Simulation summary

Formula; System; Functional; Remark; Result
In-Ga-Zn oxide (amorphous, 1:3:6 metal atomic ratio); "O atom (bonded to 1 Ga and 2 Zn; 2.86 Å from the defect) at an O vacancy holding one H (charge +1; as H on metal; the missing O was bonded to 1 In and 2 Zn; nearest metals Zn at 1.9 Å, In at 2.1 Å, Zn at 2.4 Å, Zn at 3.0 Å and Zn at 3.0 Å)"; DFT-r2SCAN; "not checked against measurements; a learned potential made the glass; without the cell's charged background, about 0.2 eV higher per unit of positive charge; with the core hole its sign may differ"; "initial-state ΔBE(O 1s) vs. the O mean in the defect-free film -0.19 eV; initial-state O 1s core-level binding energy shift relative to the same atom in the defect-free structure 0.16 eV"
N-substituted o-Hf₀.₅Zr₀.₅O₂ (Pca2₁, polar) with N on 3.12% of anion sites and compensating vacancies on 1.56% of O sites; stress-free, one quasi-random Hf16Zr16O61N2 cell, single domain, axis 1 the long one and 3 along the polarization as counted from fluorite; DFT-HSE06; not checked against measurements; "piezoelectric tensor component e33 -1.00 C m⁻²; piezoelectric tensor component e31 -1.58 C m⁻²; piezoelectric tensor component e32 -1.38 C m⁻²; piezoelectric tensor component e15 -0.24 C m⁻²; piezoelectric tensor component e24 0.57 C m⁻²"